Simulation summary

Within r2SCAN+D3(BJ), ethylene glycol (C2H6O2) is found to have a computed bandgap energy of 6.17 eV.
AlGaNAs (#25) (Pmm2-type order, 22% pairs of dissimilar atoms) was studied in SCAN (remark: doubtful: it includes the strain energy of another functional's geometry), where its ΔH_f equals -0.45 eV per atom.
Within LDA (VWN), Ag2RuBr6 (#148) is found to have a largest atomic spin magnetic moment of 0.949 μ_B.
Within DFT-r2SCAN, Ti2Pd2Co2ZnAl (#115) is found to have a ΔH_f of -0.49 eV per atom.
Within rVV10, C3H5NTe2 (#2) (under 1 GPa pressure) is found to have a volume of 13.8 Å3/atom.
Within DFT-HSE06, Y2CoIr2Ni (#12) is found to have a ΔH_f of -0.47 eV per atom.
Within DFT-PBEsol, Pt3CuSn6 (#166) is found to have a ΔH_f of -0.42 eV per atom.
ordered Cd0.5Hg0.5S0.75Se0.25 (#6) (-0.75% equibiaxial strain in (010)) was studied in Stillinger-Weber (force field), where its E_strained − E_unstrained equals 1.047 meV per atom and its average in-plane stress (σ_xx + σ_yy)/2 (tensile > 0) equals -0.874 GPa.
Within DFT-r2SCAN, MnCo3Ga2 (P-3m1) (+1.2% uniaxial strain along [1-100]) is found to have a volume of 11.6 Å3/atom.
PtCu5Ti4 (P3m1) was studied in DFT-HSE06, where its computed bandgap energy equals 0.00 eV.
Within DFT-r2SCAN, La2Pd2Ag (Cmmm) is found to have an average DOS within approximately ±0.2 eV of the Fermi level of 0.648 states/eV per atom.
Within DFT-PBEsol, SnZrO3 (#38) (-0.5% equibiaxial strain in (010)) is found to have an average electron effective mass of 0.35 m0.
C4H3BrN2 (P21/c) (at 4 GPa) was studied in PET-OMat-S+D3(BJ) (machine-learned potential) (remark: without LO-TO splitting), where its highest-frequency Γ mode without LO–TO splitting equals 3154 1/cm.
wurtzite GaP (P63mc) (+1.5% shear strain between [1-100] and [0001]) was studied in DFT (LDA) (remark: doubtful), where its average electron effective mass equals 0.17 m0. Experiment gives unstrained GaP (F-43m) an electron mass of 0.35 m_e (298 K).
Within PBEsol+DMFT, LaFeCuAl5 (Imm2) is found to have a largest paramagnetic-state d-shell local moment at long times of 0.517 μ_B, a highest instantaneous on-site magnetic moment of the d electrons of 1.739 μ_B and an effective mass enhancement of 1.369.
Ba2AgAl (#160) was studied in DFT-HSE06, where its volume equals 43.5 Å3/atom.
Within DFT-r2SCAN, Zr2Ti2IrCu (#123) is found to have a cell parameter a of 3.112 Å, a unit cell dimension c of 10.70 Å, a ρ of 8.556 g/cm³ and a nearest-neighbor distance averaged over all atoms of 2.775 Å.
PdCu2Al3 (#123) (+0.8% equibiaxial strain in (001)) was studied in DFT-r2SCAN, where its average DOS within approximately ±0.2 eV of the Fermi level equals 0.229 states/eV per atom, its E_strained − E_unstrained equals 0.847 meV per atom and its average in-plane stress (σ_xx + σ_yy)/2 (tensile > 0) equals 1.341 GPa.
Within AM05, CaSnS3 (#63) (lattice parameters set to SrSnS3 values) is found to have a computed bandgap energy of 0.26 eV. In experiments on CaSnS3 (orthorhombic, Pnma), the band gap is 1.72 eV (film).
RuRh (#164) (uniaxially strained by +2% along [11-20]) was studied in DFT-PBEsol, where its average DOS within approximately ±0.2 eV of the Fermi level equals 1.180 states/eV per atom, its E_strained − E_unstrained equals 6.930 meV per atom and its uniaxial stress σ (positive in tension) equals 8.282 GPa.
ordered SrNiGe0.5Si0.5 (#99) was studied in DFT-r2SCAN, where its average DOS within approximately ±0.2 eV of the Fermi level equals 0.616 states/eV per atom.
MgZn6S6Se (#160) (-2% equibiaxial strain in (0001)) was studied in DFT-r2SCAN, where its average electron effective mass equals 0.20 m0.
Within DFT (LDA), CuBiSb (#107) (lattice parameters set to CuInSb values) is found to have an average DOS within approximately ±0.2 eV of the Fermi level of 0.538 states/eV per atom.
monoclinic AlNbO4 (#12) (+3% shear deformation between [100] and [010]) was studied in DFT-r2SCAN (remark: doubtful), where its average electron effective mass equals 1.36 m0.